[PBEsol] Ca2CuNiSi4 (Imm2): computed band gap = 0.0 eV